- NiTh(PO4)2 (space group P-3m1): r2SCAN+U shifted to the HSE06 gap direct-transition absorption onset at α = 1 × 10⁴ cm⁻¹ 6.12 eV, theoretical offset of the absorption onset above the band gap 0.15 eV, direct-transition absorption onset at α = 10 × 10⁴ cm⁻¹ 6.35 eV, direct-transition absorption coefficient α(589 nm) 0.00 per μm, maximum theoretical PV efficiency for a 0.5-micrometer-thick absorber (direct absorption only) 0.0 %
- hafnium zirconate (space group P2_1): r2SCAN shifted to the HSE06 gap direct-transition absorption onset at α = 1 × 10⁴ cm⁻¹ 6.01 eV, theoretical offset of the absorption onset above the band gap 0.30 eV, direct-transition absorption onset at α = 10 × 10⁴ cm⁻¹ 6.26 eV, direct-transition absorption coefficient α(589 nm) 0.00 per μm, maximum theoretical PV efficiency for a 0.5-micrometer-thick absorber (direct absorption only) 0.0 %
- SrN2I2 (space group C2/m): r2SCAN shifted to the HSE06 gap + SOC direct-transition absorption onset at α = 1 × 10⁴ cm⁻¹ 5.37 eV, theoretical offset of the absorption onset above the band gap 0.52 eV, direct-transition absorption onset at α = 10 × 10⁴ cm⁻¹ 5.41 eV, direct-transition absorption coefficient α(589 nm) 0.00 per μm, maximum theoretical PV efficiency for a 0.5-micrometer-thick absorber (direct absorption only) 0.0 %
- Rb3IrF6 (space group C2/m): r2SCAN shifted to the HSE06 gap + SOC direct-transition absorption onset at α = 1 × 10⁴ cm⁻¹ 7.65 eV, theoretical offset of the absorption onset above the band gap 3.33 eV, direct-transition absorption onset at α = 10 × 10⁴ cm⁻¹ 8.91 eV, direct-transition absorption coefficient α(589 nm) 0.00 per μm, maximum theoretical PV efficiency for a 0.5-micrometer-thick absorber (direct absorption only) 0.0 %
- La3GdZr4O14 (space group R-3m): r2SCAN shifted to the HSE06 gap direct-transition absorption onset at α = 1 × 10⁴ cm⁻¹ 5.62 eV, theoretical offset of the absorption onset above the band gap 0.32 eV, direct-transition absorption onset at α = 10 × 10⁴ cm⁻¹ 6.37 eV, direct-transition absorption coefficient α(589 nm) 0.00 per μm, maximum theoretical PV efficiency for a 0.5-micrometer-thick absorber (direct absorption only) 0.0 %
- Ca2CuF6 (space group P4_2/mnm): r2SCAN shifted to the HSE06 gap direct-transition absorption onset at α = 1 × 10⁴ cm⁻¹ 4.62 eV, theoretical offset of the absorption onset above the band gap 0.15 eV, direct-transition absorption onset at α = 10 × 10⁴ cm⁻¹ 7.63 eV, direct-transition absorption coefficient α(589 nm) 0.00 per μm, maximum theoretical PV efficiency for a 0.5-micrometer-thick absorber (direct absorption only) 0.0 %
- RbYVBr6 (space group P-31c): r2SCAN+U+rVV10 shifted to the HSE06 gap direct-transition absorption onset at α = 1 × 10⁴ cm⁻¹ 4.17 eV, theoretical offset of the absorption onset above the band gap 0.12 eV, direct-transition absorption onset at α = 10 × 10⁴ cm⁻¹ 5.92 eV, direct-transition absorption coefficient α(589 nm) 0.00 per μm, maximum theoretical PV efficiency for a 0.5-micrometer-thick absorber (direct absorption only) 0.0 %
- C6H3OP (space group Pnma): r2SCAN+rVV10 shifted to the HSE06 gap direct-transition absorption onset at α = 1 × 10⁴ cm⁻¹ 5.06 eV, theoretical offset of the absorption onset above the band gap 0.31 eV, direct-transition absorption onset at α = 10 × 10⁴ cm⁻¹ 5.36 eV, direct-transition absorption coefficient α(589 nm) 0.00 per μm, maximum theoretical PV efficiency for a 0.5-micrometer-thick absorber (direct absorption only) 0.0 %
- C12H15NO (space group P2_1): r2SCAN+rVV10 shifted to the HSE06 gap direct-transition absorption onset at α = 1 × 10⁴ cm⁻¹ 5.41 eV, theoretical offset of the absorption onset above the band gap 0.34 eV, direct-transition absorption onset at α = 10 × 10⁴ cm⁻¹ 6.47 eV, direct-transition absorption coefficient α(589 nm) 0.00 per μm, maximum theoretical PV efficiency for a 0.5-micrometer-thick absorber (direct absorption only) 0.0 %
- Ba2Mn(PO4)2 (space group P2_1/c): r2SCAN+U shifted to the HSE06 gap direct-transition absorption onset at α = 1 × 10⁴ cm⁻¹ 5.98 eV, theoretical offset of the absorption onset above the band gap 0.68 eV, direct-transition absorption onset at α = 10 × 10⁴ cm⁻¹ 7.38 eV, direct-transition absorption coefficient α(589 nm) 0.00 per μm, maximum theoretical PV efficiency for a 0.5-micrometer-thick absorber (direct absorption only) 0.0 %
- HgAl2Br8 (space group C2/m): r2SCAN+rVV10 shifted to the HSE06 gap direct-transition absorption onset at α = 1 × 10⁴ cm⁻¹ 3.40 eV, theoretical offset of the absorption onset above the band gap 0.22 eV, direct-transition absorption onset at α = 10 × 10⁴ cm⁻¹ 3.66 eV, direct-transition absorption coefficient α(589 nm) 0.00 per μm, maximum theoretical PV efficiency for a 0.5-micrometer-thick absorber (direct absorption only) 1.7 %
- C10H8CaO11Zn (space group P2/c): r2SCAN+rVV10 shifted to the HSE06 gap direct-transition absorption onset at α = 1 × 10⁴ cm⁻¹ 4.08 eV, theoretical offset of the absorption onset above the band gap 0.08 eV, direct-transition absorption onset at α = 10 × 10⁴ cm⁻¹ 4.26 eV, direct-transition absorption coefficient α(589 nm) 0.00 per μm, maximum theoretical PV efficiency for a 0.5-micrometer-thick absorber (direct absorption only) 0.0 %
- CoGeF6 (space group R-3): r2SCAN+U shifted to the HSE06 gap direct-transition absorption onset at α = 1 × 10⁴ cm⁻¹ 6.07 eV, theoretical offset of the absorption onset above the band gap 0.87 eV, direct-transition absorption onset at α = 10 × 10⁴ cm⁻¹ 7.69 eV, direct-transition absorption coefficient α(589 nm) 0.00 per μm, maximum theoretical PV efficiency for a 0.5-micrometer-thick absorber (direct absorption only) 0.0 %
- layered LiFe(SO4)(OH): r2SCAN+U shifted to the HSE06 gap direct-transition absorption onset at α = 1 × 10⁴ cm⁻¹ 4.45 eV, theoretical offset of the absorption onset above the band gap 0.27 eV, direct-transition absorption onset at α = 10 × 10⁴ cm⁻¹ 7.01 eV, direct-transition absorption coefficient α(589 nm) 0.00 per μm, maximum theoretical PV efficiency for a 0.5-micrometer-thick absorber (direct absorption only) 0.0 %
- C14H12ClN3OS (space group P-1): r2SCAN+rVV10 shifted to the HSE06 gap direct-transition absorption onset at α = 1 × 10⁴ cm⁻¹ 3.57 eV, theoretical offset of the absorption onset above the band gap 0.24 eV, direct-transition absorption onset at α = 10 × 10⁴ cm⁻¹ 3.66 eV, direct-transition absorption coefficient α(589 nm) 0.00 per μm, maximum theoretical PV efficiency for a 0.5-micrometer-thick absorber (direct absorption only) 1.1 %
- Sr2ErCu2GaO7 (space group Ima2): r2SCAN shifted to the HSE06 gap (remark: 4f levels left out) direct-transition absorption onset at α = 1 × 10⁴ cm⁻¹ 3.55 eV, theoretical offset of the absorption onset above the band gap 0.74 eV, direct-transition absorption onset at α = 10 × 10⁴ cm⁻¹ 3.58 eV, direct-transition absorption coefficient α(589 nm) 0.00 per μm, maximum theoretical PV efficiency for a 0.5-micrometer-thick absorber (direct absorption only) 0.8 %
- Pb2MnCl6 (space group P42/mnm): r2SCAN+U+rVV10 shifted to the HSE06 gap direct-transition absorption onset at α = 1 × 10⁴ cm⁻¹ 4.53 eV, theoretical offset of the absorption onset above the band gap 0.18 eV, direct-transition absorption onset at α = 10 × 10⁴ cm⁻¹ 4.81 eV, direct-transition absorption coefficient α(589 nm) 0.00 per μm, maximum theoretical PV efficiency for a 0.5-micrometer-thick absorber (direct absorption only) 0.0 %
- NaBrCl3 (space group P1): r2SCAN+rVV10 shifted to the HSE06 gap direct-transition absorption onset at α = 1 × 10⁴ cm⁻¹ 3.60 eV, theoretical offset of the absorption onset above the band gap 0.29 eV, direct-transition absorption onset at α = 10 × 10⁴ cm⁻¹ 3.98 eV, direct-transition absorption coefficient α(589 nm) 0.00 per μm, maximum theoretical PV efficiency for a 0.5-micrometer-thick absorber (direct absorption only) 0.9 %
- CsTl(SeO4)2 (space group R-3): r2SCAN shifted to the HSE06 gap direct-transition absorption onset at α = 1 × 10⁴ cm⁻¹ 4.38 eV, theoretical offset of the absorption onset above the band gap 0.51 eV, direct-transition absorption onset at α = 10 × 10⁴ cm⁻¹ 4.92 eV, direct-transition absorption coefficient α(589 nm) 0.00 per μm, maximum theoretical PV efficiency for a 0.5-micrometer-thick absorber (direct absorption only) 0.0 %
- ZrSn2F8 (space group C2/m): r2SCAN+rVV10 shifted to the HSE06 gap direct-transition absorption onset at α = 1 × 10⁴ cm⁻¹ 5.25 eV, theoretical offset of the absorption onset above the band gap 0.37 eV, direct-transition absorption onset at α = 10 × 10⁴ cm⁻¹ 5.30 eV, direct-transition absorption coefficient α(589 nm) 0.00 per μm, maximum theoretical PV efficiency for a 0.5-micrometer-thick absorber (direct absorption only) 0.0 %
- strontium monoaluminate (space group P6_3): r2SCAN shifted to the HSE06 gap direct-transition absorption onset at α = 1 × 10⁴ cm⁻¹ 6.49 eV, theoretical offset of the absorption onset above the band gap 0.66 eV, direct-transition absorption onset at α = 10 × 10⁴ cm⁻¹ 7.18 eV, direct-transition absorption coefficient α(589 nm) 0.00 per μm, maximum theoretical PV efficiency for a 0.5-micrometer-thick absorber (direct absorption only) 0.0 %
- Ba4PbSe5 (space group I4): r2SCAN+rVV10 shifted to the HSE06 gap direct-transition absorption onset at α = 1 × 10⁴ cm⁻¹ 3.22 eV, theoretical offset of the absorption onset above the band gap 0.29 eV, direct-transition absorption onset at α = 10 × 10⁴ cm⁻¹ 3.26 eV, direct-transition absorption coefficient α(589 nm) 0.00 per μm, maximum theoretical PV efficiency for a 0.5-micrometer-thick absorber (direct absorption only) 2.6 %
- cesium neodymium tetraphosphate (space group P2_1): r2SCAN shifted to the HSE06 gap (remark: 4f levels left out) direct-transition absorption onset at α = 1 × 10⁴ cm⁻¹ 7.81 eV, theoretical offset of the absorption onset above the band gap 0.64 eV, direct-transition absorption onset at α = 10 × 10⁴ cm⁻¹ 7.97 eV, direct-transition absorption coefficient α(589 nm) 0.00 per μm, maximum theoretical PV efficiency for a 0.5-micrometer-thick absorber (direct absorption only) 0.0 %
- Na2LiBiMg2O6 (space group C2/m): r2SCAN shifted to the HSE06 gap direct-transition absorption onset at α = 1 × 10⁴ cm⁻¹ 3.87 eV, theoretical offset of the absorption onset above the band gap 0.21 eV, direct-transition absorption onset at α = 10 × 10⁴ cm⁻¹ 4.12 eV, direct-transition absorption coefficient α(589 nm) 0.00 per μm, maximum theoretical PV efficiency for a 0.5-micrometer-thick absorber (direct absorption only) 0.1 %